At the hybrid DFT (HSE06) level, hexagonal NaGeSi2As3 in P63, #173 shows a calculated Eg (direct) of 0.77 eV and a calculated Eg^SOC of 0.49 eV.
According to HSE06+D3, cubic (SF3)(BF4) (trifluorosulfonium tetrafluoroborate) in P23, #195 has a calculated Eg (direct) of 7.74 eV, a theoretical density of 2.02 g/cm^3 and a signed distance to the hull of all other phases (positive above) of 9 meV per atom.
At the hybrid DFT (HSE06) level, triclinic Zr3Lu4O12 in P-1, #2 shows a calculated Eg (direct) of 5.97 eV and a calculated Eg^SOC of 5.83 eV.
According to hybrid DFT (HSE06), TaOBr3 in P21/m has a calculated Eg (direct) of 3.54 eV.